Calculated properties

[WC] Mo3Zr2N5 (space group R-3m): electronic DOS in a window of about ±0.2 eV centered on the Fermi energy = 0.510 states/eV per atom
[DFT (PBEsol)] FePdNiPt (space group P4/mmm), +2.4% biaxial strain in the (001) plane: electronic DOS in a window of about ±0.2 eV centered on the Fermi energy = 0.959 states/eV per atom, spin polarization P close to the Fermi level = -55.43 %, maximum local spin moment = 3.093 μB, ΔE vs. the undeformed cell = 11.26 meV per atom, mean in-plane stress (negative in compression) = 5.436 GPa